According to r2SCAN, the (100) surface of Pd16S7 (space group I-43m) has a surface energy of 1.1 J/m^2. According to r2SCAN+rVV10, the Sc$_{4}$S$_{3}$(010) surface (space group Cmmm) has a surface energy of 0.9 J/m^2. According to r2SCAN, the SmCuCd(10$\bar{1}$0) surface (space group P$\bar{6}$2m) has a surface energy of 1.2 J/m^2. According to r2SCAN, the Hf$_{6}$Rh$_{7}$Al$_{16}$(211) surface (space group Fm$\bar{3}$m) has a surface energy of 2.0 J/m^2. At the r2SCAN+rVV10 level, the HfZr$_{2}$Ge$_{2}$(100) surface (space group P4/mbm) shows a surface energy of 2.2 J/m^2. At the r2SCAN level, the NaCl-type NaH(100) surface shows a surface energy of 0.2 J/m^2. At the r2SCAN level, the Sr$_{3}$Ta$_{2}$O$_{8}$(11$\bar{1}$) surface (space group C2/c) shows a surface energy of 0.6 J/m^2. At the r2SCAN+rVV10 level, the Ba$_{2}$SrTi$_{2}$O$_{7}$(001) surface (space group I4/mmm) shows a surface energy of 0.6 J/m^2. At the r2SCAN+rVV10 level, the Cs$_{4}$SrBr$_{6}$(10$\bar{1}$1) surface (space group R$\bar{3}$c) shows a surface energy of 0.3 J/m^2. According to r2SCAN, the Lu$_{12}$Y$_{11}$AgO$_{24}$(O$_{2}$)$_{12}$(110) surface (space group Cm) has a surface energy of 1.1 J/m^2. At the r2SCAN+rVV10 level, the PbSn$_{4}$Te$_{5}$(001) surface (space group I4/mmm) shows a surface energy of 0.3 J/m^2. According to r2SCAN+rVV10, the Tl$_{2}$CdBr$_{2}$Cl$_{2}$(101) surface (space group I4/mmm) has a surface energy of 0.3 J/m^2. According to r2SCAN, the Zn$_{7}$BeTe$_{8}$O$_{32}$(001) surface (space group C2) has a surface energy of 0.9 J/m^2. At the r2SCAN+U+rVV10 level, the (11-22) surface of CrTi2O6 (space group P-31m) shows a surface energy of 1.1 J/m^2. According to r2SCAN, the (11-22) surface of TiIrZn (space group P63/mmc) has a surface energy of 1.7 J/m^2. At the r2SCAN level, the ordered Ba$_{0.25}$Sr$_{0.75}$HfO$_{3}$(001) surface (space group P4/mmm) shows a surface energy of 1.2 J/m^2. According to r2SCAN, the Y$_{5}$HfRh$_{6}$(015) surface (space group Immm) has a surface energy of 1.4 J/m^2. At the r2SCAN+rVV10 level, the In$_{32}$P$_{31}$F(211) surface (space group P$\bar{4}$3m) (remark: perhaps lowered by a distortion) shows a surface energy of 1.0 J/m^2. At the r2SCAN level, the (001) surface of CuGa7As6Te2 (space group P-4m2) shows a surface energy of 0.4 J/m^2. At the PBEsol level, the ZrNi$_{4}$In(311) surface (space group F$\bar{4}$3m) (no spin) shows a surface energy of 2.1 J/m^2. At the r2SCAN+rVV10 level, the Zr$_{3}$Pd$_{3}$Sb$_{4}$(100) surface (space group I$\bar{4}$3d) (remark: may be polar) shows a surface energy of 1.5 J/m^2. At the r2SCAN level, the Mg$_{2}$Cu$_{3}$Si(20$\bar{2}$1) surface (space group P6$_{3}$/mmc) shows a surface energy of 1.5 J/m^2. At the r2SCAN level, the Cu$_{2}$ZnSiSeS$_{3}$(010) surface (space group Pc) shows a surface energy of 0.4 J/m^2. According to r2SCAN+rVV10, the RaTaO$_{2}$N(201) surface (space group P4/mmm) has a surface energy of 1.1 J/m^2. At the r2SCAN level, the Zr$_{3}$Ru$_{4}$In(0001) surface (space group R$\bar{3}$m) shows a surface energy of 2.2 J/m^2. According to r2SCAN, the ordered AgGa$_{0.5}$Al$_{0.5}$S$_{2}$(101) surface (space group I$\bar{4}$) has a surface energy of 0.5 J/m^2. At the r2SCAN level, the TiTaMo(001) surface (space group I4mm) shows a surface energy of 2.0 J/m^2. At the r2SCAN level, the MgAl$_{2}$O$_{4}$ spinel(100) surface shows a surface energy of 1.6 J/m^2. In experiments on MgAl2O4 (spinel, Fd-3m), the mean surface energy is 1.8 J/m² (surface enthalpy, average over faces, derived indirectly, oxide melt solution calorimetry). At the r2SCAN level, the (010) surface of KCuZrSe3 (space group Cmcm) (remark: may be polar) shows a surface energy of 0.7 J/m^2. According to r2SCAN, the SrBe$_{8}$Cd$_{7}$Sn$_{16}$P$_{32}$(121) surface (space group P$\bar{4}$) has a surface energy of 0.8 J/m^2. According to r2SCAN, the ordered Ta$_{0.0625}$Nb$_{0.9375}$B(241) surface (space group Cmm2) has a surface energy of 3.1 J/m^2. According to r2SCAN, the Ca$_{7}$NiSc$_{16}$Se$_{32}$(010) surface (space group C2/m) (remark: perhaps lowered by a distortion) has a surface energy of 0.5 J/m^2.